Compound & Space group & System & Theory & Remark & Result \\
\hline
LaYTa2O8 & P2 & +2.4% biaxial strain in the (001) plane, other dimensions held & PBE & - & strain-induced change in total energy 11.36 meV/atom; mean in-plane stress (negative in compression) 5.720 GPa \\
Ni3Sn2 & Pnma & +1% biaxial strain in the (001) plane & PET-MAD-S 1.6 (machine-learned potential) & - & strain-induced change in total energy 2.196 meV/atom; mean in-plane stress (negative in compression) 2.316 GPa \\
TaInS2Se2 & No. 6 & (100) in-plane biaxial strain of +1% & LDA & - & strain-induced change in total energy 1.119 meV/atom; mean in-plane stress (negative in compression) 0.862 GPa \\
MnS & I-4m2 & -1% biaxial strain in the (001) plane & PET-OMat-S (machine-learned potential) & doubtful & strain-induced change in total energy 0.570 meV/atom; mean in-plane stress (negative in compression) -0.438 GPa \\
Sn4Ge3Si5 & No. 8 & (100) in-plane biaxial strain of +1% & PBEsol & - & strain-induced change in total energy 1.591 meV/atom; mean in-plane stress (negative in compression) 1.000 GPa \\
CuAgO & No. 63 & (100) in-plane biaxial strain of +3% & PET-OMat-S (machine-learned potential) & - & strain-induced change in total energy 3.454 meV/atom; mean in-plane stress (negative in compression) 1.069 GPa \\
hexagonal GST & - & under uniaxial strain of -1% in the [1-100] direction & rev-vdW-DF2 & - & strain-induced change in total energy 0.444 meV/atom; σ_uniaxial (tensile > 0) -0.645 GPa \\
MnCoNi6 & P4/mmm & -3% uniaxial strain along [110], other dimensions held & MEAM (force field) & - & strain-induced change in total energy 10.92 meV/atom; σ_uniaxial (tensile > 0) -11.04 GPa \\